Calculated properties

| Formula | Space group | Theory | Calculated electronic band gap [eV] |
|---|---|---|---|
| Cs3Au3P2 | Cmce | HSE06 | 1.81 |
| Lu2HfO4S | Cmc21 | DD-r2SCANH with spin-orbit coupling | 5.40 |
| In2Al5P7 | P3 | DD-RSH-CAM with spin-orbit coupling | 2.75 |
| Eu<sub>3</sub>SiO<sub>5</sub> | P6<sub>3</sub>mc | r²SCAN | 0.15 |